First-principles data

r2SCAN meta-GGA run on RuBiO3 (space group R3c, rhombohedral), +1.5% (0001) biaxial strain finished: DOS near EF (about ±0.2 eV) = 0.595 states/eV per atom, strain energy per atom = 5.683 meV/atom, average in-plane normal stress (+ tensile, − compressive) = 5.197 GPa
r2SCAN meta-GGA run on Ge2Ga2Te5 (space group P-3m1, trigonal) finished: DOS near EF (about ±0.2 eV) = 0.337 states/eV per atom
r2SCAN meta-GGA run on CdSnPbSe3 (space group I4mm, tetragonal), P = 2 GPa (remark: doubtful) finished: DOS near EF (about ±0.2 eV) = 0.052 states/eV per atom
DFT-LDA run on Ca2Zr2Se3Te3 (space group Amm2), on the lattice of Pb2Zr2Se3Te3 finished: DOS near EF (about ±0.2 eV) = 0.244 states/eV per atom
DFT (PBE) run on Co5Ru (space group P2/m, monoclinic), +1% axial strain along [010] at fixed cross-section finished: DOS near EF (about ±0.2 eV) = 1.412 states/eV per atom, spin polarization ratio near the Fermi energy = -45.15 %, maximum local spin moment = 1.755 μ_B, strain energy per atom = 1.244 meV/atom, uniaxial tensile stress (negative in compression) = 3.640 GPa
AM05 run on AlMg (space group R-3m, rhombohedral), under uniaxial strain of +1.5% in the [1-100] direction finished: DOS near EF (about ±0.2 eV) = 0.412 states/eV per atom, average Fermi velocity = 11.79 10⁵ m/s
DFT (PBEsol) run on Sn2Ag3Ni3 (space group Pm, monoclinic), +3% (001) biaxial strain finished: DOS near EF (about ±0.2 eV) = 0.532 states/eV per atom, strain energy per atom = 16.09 meV/atom, average in-plane normal stress (+ tensile, − compressive) = 5.336 GPa
DFT (PBEsol) run on ordered YRe2Sn0.5Ge0.5C (space group Amm2, orthorhombic) finished: DOS near EF (about ±0.2 eV) = 0.646 states/eV per atom
DFT (PBEsol) run on Ag3K5 (space group P3m1, trigonal) finished: DOS near EF (about ±0.2 eV) = 0.525 states/eV per atom
AM05 run on VTiZr2Si4 (space group Pmm2, orthorhombic), P = 3 GPa finished: DOS near EF (about ±0.2 eV) = 0.506 states/eV per atom
rev-vdW-DF2 run on Mo2BiTlO6 (space group Pmm2, orthorhombic), +3% (100) biaxial strain, out-of-plane dimension fixed finished: DOS near EF (about ±0.2 eV) = 0.335 states/eV per atom, average in-plane normal stress (+ tensile, − compressive) = 10.22 GPa
vdW-DF-cx run on PtTe (space group R-3m), +1.5% biaxial strain in the (0001) plane finished: DOS near EF (about ±0.2 eV) = 0.526 states/eV per atom, average Fermi velocity = 7.326 10⁵ m/s, strain energy per atom = 5.332 meV/atom, average in-plane normal stress (+ tensile, − compressive) = 2.128 GPa